DFT results

SevenNet-l3i5 (machine-learned potential) predicts that orthorhombic VPt (Cmmm) (remark: without LO-TO splitting) has a highest Γ-point phonon frequency of 282 cm^-1.
r²SCAN+rVV10 gives orthorhombic CrTe2 (Cmcm) a maximum local spin moment of 3.013 Bohr magnetons.
r²SCAN gives Pb4SeS2Te (C2/m) (remark: doubtful) a hole effective mass (harmonic mean over directions) of 0.143 m₀.
r²SCAN+SOC gives trigonal CaScCu2Pb2 (P-3m1) a volume per atom of 22.0 A^3/atom.
PBEsol gives orthorhombic GaB3Sb4 (Pmm2) a density of states N(E) averaged over approximately EF ± 0.4 eV of 0.056 states/eV per atom and a highest Γ-point phonon frequency of the simulation cell of 591.3 cm^-1.
PET-OMAD-S (machine-learned potential) predicts that rhombohedral AgCu (R-3m) has a c44 of 39.34 GPa, a Poisson's ratio from the Hill-averaged bulk and shear moduli of 0.358, a longitudinal sound speed in the polycrystalline material of 4.317 km s⁻¹, an isotropic aggregate VS of 2.032 km s⁻¹ and a Debye temperature from elastic wave velocities of 281.3 K.
PET-OMat-S (machine-learned potential) predicts that tetragonal CsNaCdSe2 (I-4m2) has a bulk modulus of 18 GPa.
rVV10+SOC predicts that tetragonal Ba2HfS2Se2 (I4/mmm) (biaxially strained by +2.4% in the (001) plane) has a lowest zone-center optical phonon frequency (negative if imaginary) of 46.54 cm^-1.
PBEsol predicts that trigonal LuZr3In2 (P-3m1) has a volume per atom of 22.4 A^3/atom.
MS-B86bl predicts that TaNbAs2 (Pc) has a formation enthalpy of -0.65 eV per atom.
r²SCAN gives orthorhombic IrCuAl2 (Cmme) a calculated Eg of 0.00 eV.
PBEsol predicts that orthorhombic CsAg2F3 (Immm) has a volume per atom of 18.6 A^3/atom.
r²SCAN+rVV10 predicts that tetragonal La2GaTe (P4/mmm) has a volume per atom of 32.5 A^3/atom.
PET-OMat-S (machine-learned potential) predicts that AlPdAu6 (I4/mmm) has a lowest zone-center optical phonon frequency (negative if imaginary) of 41.46 cm^-1.
PBE0 predicts that monoclinic Al2B2As3P (Pm) has a calculated Eg of 1.56 eV.
PET-MAD-S 1.6 (machine-learned potential) predicts that monoclinic In4SSe5 (C2/m) has a volume per atom of 25.5 A^3/atom.
PBEsol gives tetragonal AgInSiSe4 (I-4) a bulk modulus of 35 GPa.
LDA predicts that tetragonal MgAg2GeSe4 (I-42m) has a formation enthalpy of -0.39 eV per atom.
HSE06 predicts that trigonal SnIn4S7 (P-3m1) has a calculated Eg of 0.45 eV.
PET-OMat-S (machine-learned potential) gives Hf2ZrTa3Mn6 (Cmmm) a formation enthalpy of -0.22 eV per atom.
HSE06+D3(BJ) gives orthorhombic SiS2 a calculated smallest direct gap of 4.265 eV.
PET-OMat-S (machine-learned potential) gives Ti2Al3Ag3 (Pm) (remark: doubtful: the cells may differ in a second way, such as a distortion that only some of them made, so their differences needn't come from the stated change) a Hill-averaged shear modulus GH of 41.76 GPa, a VRH-averaged elastic modulus E of 110.3 GPa and a highest Γ-point phonon frequency of the simulation cell of 320.6 cm^-1.
r²SCAN gives tetragonal HfTiZrPd (P4mm) (remark: doubtful) a free-carrier plasma energy in the c direction of 3.363 eV and a product of resistivity and electron mean free path along the c direction of 14.82 10⁻¹⁶ Ω m².
BEEF-vdW predicts that orthorhombic SnGe3Si6 (Imm2) (biaxially strained by -1.5% in the (100) plane) has an E(ε) − E(0) of 5.678 meV per atom and an avg. in-plane stress (+ = tension) of -2.637 GPa.
PBEsol gives BaRaCaSeO6 (F-43m) (on the lattice of BaRaCaTeO6) a static εr of 23.6.
SOGGA predicts that HT-TiPtGe has a calculated Eg of 0.00 eV.
In experiments on PbS (cubic, Fm-3m) at ambient pressure, the band gap is 0.41 eV (298 K). DD-RSH-CAM predicts that monoclinic PbS (P21/m) (at 3 gigapascals) has a calculated Eg of 1.00 eV.
PET-MAD-S 1.6 (machine-learned potential) gives tetragonal ScRu2GeP (I4mm) a c44 of 53.30 GPa, a Poisson's ratio from the Hill-averaged bulk and shear moduli of 0.312, a longitudinal sound speed in the polycrystalline material of 5.737 km s⁻¹, an isotropic aggregate VS of 2.999 km s⁻¹ and a Debye temperature from elastic wave velocities of 398.2 K.
PBEsol predicts that monoclinic Ca4Pt (P2/m) has a mass density of 3.344 g/cc, a mean nearest-neighbor separation of 2.771 Å, a unit-cell edge length a of 6.468 Å, a unit cell dimension b of 4.147 Å, a cell length c of 6.585 Å and a conventional-cell β of 92.71 deg.
PBEsol gives triclinic Tl2SiSe3 (P-1) (biaxially strained by -0.8% in the (001) plane) a volume per atom of 27.6 A^3/atom.
HSE06 predicts that Ag2AlBTeSe3 (P1) (remark: doubtful: it includes the strain energy of another functional's geometry) has an enthalpy of mixing ΔH_mix from the I-4 end members Ag2AlBSe4 and Ag2AlBTe4 of 12.72 meV per atom.
MACE-MPA-0 (machine-learned potential) gives rhombohedral PtNi3O6 (R3) (biaxially strained by +2% in the (0001) plane) a volume per atom of 10.5 A^3/atom.